When AlH(CH3) on Al-terminated theta-phase CuAl2(001) with a preadsorbed chlorine density of 9.6 × 10¹⁴ atoms/cm² (slab cell with a surface area of 1.46 nm²) is calculated with rev-vdW-DF2 (remark: the surface itself rearranges; an adsorbed state may be short-lived; the layer has a lower arrangement that the search missed; may include a further rebuilding of the surface), the shortest interfacial H–Al bond, adsorbate H to surface Al is 1.74 Å, the adsorbate Al–C bond length is 1.93 Å, the adsorbate C–H bond length is 1.10 Å and the adsorbate Al–H bond length is 1.65 Å.